DFT results

Task: estimate the LDA result for CoO2Pd delafossite ((0001) in-plane biaxial strain of +1.2%).
Answer: density of states within about 0.2 eV of the Fermi energy 0.157 states/eV per atom, mean Fermi velocity ⟨v_F⟩ 5.441 10⁵ m/s, total energy per atom referenced to zero strain 3.330 meV/atom and mean in-plane stress (negative in compression) 4.739 GPa

Task: estimate the r²SCAN result for AlBa2Ge [#160].
Answer: volume per atom 39.2 Å3/atom

Task: estimate the HSE06 result for BeZn3Te4 [R3m] (+4.5% shear strain between [1-100] and [0001]).
Answer: computed VBM–CBM gap 2.50 eV

Q: What does rVV10 give for Pt3S3SeTe2 [#156]?
A: The volume per atom is 21.6 Å3/atom.

Q: What does SevenNet-0 (machine-learned potential) give for calcium aluminum arsenide (CaAl2As2) [#166] (remark: without LO-TO splitting)?
A: The highest phonon wavenumber at q = 0 (without LO–TO splitting) is 379 cm-1.

Task: estimate the vdW-DF2 result for HfSSe7Sn3 [#156].
Answer: ΔE_f -0.53 eV per atom

Q: What does rVV10 give for AlGeLa [#194] (remark: doubtful)?
A: The density of states within about 0.2 eV of the Fermi energy is 0.315 states/eV per atom.

Q: What does HSE06 give for magnesium scandium germanide (MgScGe2) [#123]?
A: The density of states within about 0.2 eV of the Fermi energy is 0.384 states/eV per atom, the shear modulus (VRH average) is 24.21 GPa, the E_Hill is 65.58 GPa, the stiffness matrix element C11 is 90.90 GPa, the stiffness matrix element C12 is 68.77 GPa and the stiffness matrix element C13 is 52.23 GPa.

Task: estimate the PBEsol result for OS5Ti4 [#5].
Answer: density of states within about 0.4 eV of the Fermi energy 0.559 states/eV per atom, shear modulus (VRH average) 62.27 GPa, E_Hill 151.3 GPa, highest Γ-point phonon frequency of the simulation cell 448.6 cm-1, Poisson's ratio (Voigt–Reuss–Hill average) 0.215 and longitudinal wave velocity of the polycrystalline aggregate 6.650 km s⁻¹

Q: What does r²SCAN+rVV10 give for MgZnZr6O2 [Fm-3m]?
A: The ΔE_f is -1.18 eV per atom.

Q: What does PBEsol give for chalcopyrite AgTlSe2 [I-42d]?
A: The stiffness matrix element C44 is 19.02 GPa, the Poisson's ratio (Voigt–Reuss–Hill average) is 0.381, the longitudinal wave velocity of the polycrystalline aggregate is 3.118 km s⁻¹, the transverse sound velocity v_t of the polycrystalline aggregate is 1.367 km s⁻¹ and the Debye temperature from elastic wave velocities is 150.6 K.

Task: estimate the HSE06 result for indium sulfide (InS) [#63].
Answer: density of states within about 0.4 eV of the Fermi energy 0.311 states/eV per atom